Computed values

1. one O atom on free-standing graphene with a trivacancy, in its as-landed position: HSE06-D3(BJ) on r2SCAN+rVV10 geometries (remark: bonds of the sheet break open; an electronic state is unsure; the spin state depends on the k-mesh) total magnetic moment μ_tot (spin contribution) 0.00 μ_B, μ_anti,max (PAW sphere) 0.14 μ_B, largest on-site moment in the PAW sphere, magnitude 0.58 μ_B
2. V_O near the interface of amorphous HfO₂ deposited on monolayer WS₂, 3-coordinated site (all Hf) in amorphous HfO₂, 5.1 Å away from interface 2: HSE06+D3(BJ) (remark: one site in one model; the defect moves or rebonds away from this site) total spin magnetic moment (q = +2) 0.00 μ_B, shortest Hf–Hf internuclear distance across the vacancy with defect charge q = +2 3.41 Å